DFT results

HSE06 on r2SCAN geometries run on a-InGaZnO₄ model prepared by cooling at 3 K/ps, O atom (bonded to 1 In and 2 Ga; 3.30 Å from the defect) at an O vacancy (charge 0; the missing O was bonded to 2 In and 1 Ga; nearest metals Ga at 1.6 Å, In at 1.8 Å, In at 2.4 Å, Ga at 3.3 Å and Zn at 3.4 Å) (remark: such values missed their lab check; a learned potential made the glass) finished: ¹⁷O QCC (C_Q) = 6.21 MHz